First-principles data

| crystal | functional | remark | result |
|---|---|---|---|
| Fd-3m germanium(110)/P-4m2 AlGaAs2(100) [zincblende (110)] interface, fit 3 | r²SCAN+rVV10 | - | ideal work of separation 1.52 J/m2; minimum distance across the interface 2.47 Å; potential energy step across the interfacial dipole layer 0.24 eV |
| F-43m cadmium telluride (110)/P4mm lead titanate (100) interface | r²SCAN+rVV10 | - | work of separation W_sep 0.41 J/m2; minimum interfacial distance 2.24 Å; dipole potential step across the interface 0.67 eV |
| P63/mmc Ti2InN(0001)/Pmn21 copper selenophosphate (110) interface | r²SCAN+rVV10 | this method failed a lab check: work of separation | work of separation W_sep 3.85 J/m2 |
| Pm-3m Sr3SnO(111)/P63/mmc molybdenum ditelluride (0001) interface | r²SCAN+rVV10 | this method failed a lab check: work of separation | work of separation W_sep 0.90 J/m2 |
| thallium(0001) on a N-terminated ditantalum nitride (0001) substrate | r²SCAN+rVV10 | - | work of separation W_sep 0.85 J/m2; adhesion work (no more than twice the surface energy of the metal) 0.85 J/m2; wetting angle 36 degrees; separation between the metal and substrate slabs 2.31 Å |
| rhodium(001) on a baddeleyite-type hafnium oxide (111) substrate | r²SCAN+rVV10 | this method failed a lab check: a work of adhesion's change between two substrates | work of separation W_sep 1.66 J/m2; adhesion work (no more than twice the surface energy of the metal) 1.66 J/m2; wetting angle 117 degrees |
| silver(001) on a boron phosphide (110) substrate | r²SCAN+rVV10 | this method failed its lab check | work of separation W_sep 1.51 J/m2; adhesion work (no more than twice the surface energy of the metal) 1.51 J/m2; wetting angle 80 degrees |
| R-3m antimony(0001)/P63/mmc barium nickelate (10-10) interface | r²SCAN+rVV10 | this method failed a lab check: work of separation | work of separation W_sep 0.31 J/m2 |
| Im-3m iron(111)/P21/m vanadium pentoxide (001) interface | r²SCAN+rVV10 | this method failed a lab check: work of separation | work of separation W_sep 2.70 J/m2 |
| Pa-3 MgSe2(100)/P-3m1 SrMg2Sb2(10-11) interface | r²SCAN+rVV10 | - | work of separation W_sep 0.66 J/m2; minimum interfacial distance 2.58 Å; dipole potential step across the interface 1.12 eV |
| Ni(001) on Ga2O3(010) (β-gallia structure) | r²SCAN+rVV10 | this method failed a lab check: a work of adhesion's change between two substrates | work of separation W_sep 2.52 J/m2; adhesion work (no more than twice the surface energy of the metal) 2.52 J/m2; wetting angle 98 degrees |
| F-43m indium antimonide (110)/P-31m cadmium metaarsenate (10-11) interface | r²SCAN+rVV10 | - | work of separation W_sep 0.82 J/m2; minimum interfacial distance 1.95 Å; dipole potential step across the interface -1.08 eV |
| Pnma antimony selenide (100)/F-43m boron phosphide (110) interface | r²SCAN+rVV10 | - | work of separation W_sep 0.56 J/m2; minimum interfacial distance 2.06 Å; dipole potential step across the interface -0.44 eV |
| P-3m1 discandium carbide (01-11)/P-31m lithium hexafluorozirconate (10-10) interface | r²SCAN+rVV10 | this method failed a lab check: work of separation | work of separation W_sep 0.69 J/m2 |
| Fm-3m TbTe(100) on Fm-3m Rh(100) | r²SCAN+rVV10 | - | work of separation W_sep 2.92 J/m2; minimum interfacial distance 2.58 Å; CPD -1.66 eV |
| CuZn(110) on Mg-ended MgB2(0001) (aluminium diboride structure) | r²SCAN+rVV10 | - | work of separation W_sep 2.48 J/m2; adhesion work (no more than twice the surface energy of the metal) 2.48 J/m2; wetting angle 58 degrees; separation between the metal and substrate slabs 2.29 Å |